DFT results

Fe3Co4Ga (P4/mmm), (101) surface, ending in half a plane of Co over FeGa, 2 Co and 2 Fe
functional: DFT (r2SCAN)
vacuum work function: 4.21 eV

CuMoTeO6 (P21212)
functional: r2SCAN+rVV10
average volume per atom: 12.8 Å³/atom

NdEr3S6 (P21/m), F on S's site, site 2e at 0.48 0.25 0.11, in the growth that favours it most
functional: r2SCAN with HSE06 band edges
remark: further charges may be stable
formation energy (EF = Eg/2): -0.37 eV

Sr2TiO3F2 (P4/nmm), Ti vacancy
functional: r2SCAN with HSE06 band edges
E(2+/+) - E_VBM: 0.48 eV
E_CBM - E(2+/+): 3.48 eV
E(+/0) - E_VBM: 0.66 eV
E_CBM - E(+/0): 3.30 eV
E(0/-) - E_VBM: 1.32 eV
E_CBM - E(0/-): 2.63 eV

C20H10BF2N3S4 (P-1)
functional: r2SCAN+rVV10
energy above the ground-state hull: 246 meV atom⁻¹
E_coh per atom: 5.45 eV atom⁻¹
density: 1.68 g/cm3

Hf3Ge2 (P4/mbm), (110)-oriented surface, Hf termination above 2 Hf
functional: DFT (r2SCAN)
vacuum work function: 4.06 eV

C8H18Cu3N12O6S2 (P-1), (1-10)-oriented surface, H (out of HN) termination above a half-occupied layer of H, N (out of HN) and H
functional: r2SCAN+rVV10
mean of the two principal surface stresses (tension positive): 0.2 N/m

SrHf0.25Ru0.75O3 (I4/mcm), random alloy
functional: DFT (r2SCAN)
remark: The cell didn't keep the structure that is given, since the atoms of one kind of site moved 0.23 Å together, so its values are those of a distorted form
site-averaged size of the atomic-sphere spin moment on ruthenium: 1.12 μ_B
site-averaged size of the atomic-sphere spin moment on oxygen: 0.12 μ_B

Y5Ge3 (P6_3/mcm), dilute-limit Pd incorporation
functional: DFT (r2SCAN)
remark: it replaces Ge; with a chemical potential of -2.47 eV for the replaced atom
heat of solution with respect to the pure elemental solute: -1.30 eV

SnGeO4 (Cmmm), self-trapped hole polaron
functional: DFT (r2SCAN)
energy gain of the trapped state over the delocalized state: 0.30 eV
level energy relative to the VBM (E − E_VBM): 1.44 eV
lattice distortion energy: 1.14 eV
activation energy for hopping: 0.25 eV

hexagonal lanthanum oxide, Mo_i diffusion, charge state +6
functional: DFT (r2SCAN)
Em in the (0 0 1) plane: 1.58 eV
three-dimensional diffusion barrier (upper limit): 2.69 eV

CdCu2SiSe3S (Cm), nitrogen replacing selenium (N_Se), Wyck. 4b, frac. coords. 0.13 0.22 0.75
functional: r2SCAN with HSE06 band edges
remark: further charges may be stable
number of unpaired electrons in the 0 charge state: 1
number of unpaired electrons in the -1 charge state: 0.00

IGZO (InGaZnO4) (P2/m), nitrogen replacing oxygen paired with a missing oxygen atom (N_O–v_O), modeled as an ordered alloy
functional: PBE0
remark: the host may rearrange around N_O–v_O(+4); N_O–v_O(+4) may not be converged
E(4+/2+) - E_VBM: 1.11 eV

ZnSnSbAs (Cc), Al on Zn's site, in the growth that favours it most
functional: r2SCAN+rVV10 with HSE06 band edges
formation energy (EF = Eg/2): 0.55 eV

Cr0.062Si0.938Se2 (P2_1/c), statistically disordered mixed crystal
functional: r2SCAN+rVV10
E_form: -0.48 eV atom⁻¹

Sn2TeS3 (C2/m)
functional: r2SCAN+rVV10
calculated bandgap: 0.67 eV

Ca2Mg(PO4)2·2H2O (P-1), nitrogen replacing oxygen (N_O), atomic position 2i: 0.07, 0.95, 0.28
functional: r2SCAN with HSE06 band edges
emission FWHM at 300 K for electron capture in charge state 0: 0.99 eV

HgMg2S3 (Fdd2), neutral missing magnesium atom (v_Mg), 8a position, fractional coordinates 0, 0, 0, magnesium-rich environment
functional: DFT (r2SCAN)
defect formation enthalpy ΔHf: 5.43 eV

monoclinic ZrO2 (P21/c), Ga on Zr's site next to Si on Zr's site
functional: DFT (r2SCAN)
remark: the host may rearrange around Ga_Zr–Si_Zr(+1)
E(+/0) - E_VBM: 0.00 eV

h-boron nitride, calcium replacing boron (Ca_B), growth conditions giving the lowest defect formation energy
functional: r2SCAN+rVV10 with HSE06 band edges
formation energy (EF = Eg/2): 5.26 eV

SrBaSeS (R3m), (21-34)-oriented surface, SrBaSeS termination above SrBaSeS, from the bulk band edges
functional: hybrid DFT (HSE06)
electron affinity: 1.99 eV

orthorhombic AgCsCl2, cadmium replacing silver (Cd_Ag), growth conditions giving the lowest defect formation energy
functional: r2SCAN+rVV10 with HSE06 band edges
defect formation energy of the +1 charge state for EF at the valence band edge: -0.64 eV
defect formation energy of the -1 charge state for EF at the valence band edge: 5.15 eV

L21 AlNbRu2, (111)-oriented surface, a half-occupied layer of Nb termination above Ru
functional: DFT (r2SCAN)
mean of the two principal surface stresses (tension positive): 2.2 N/m

Ir3S8 (R-3), (01-12)-oriented surface, a half-occupied layer of IrS2 termination above S
functional: DFT (r2SCAN)
vacuum work function: 5.17 eV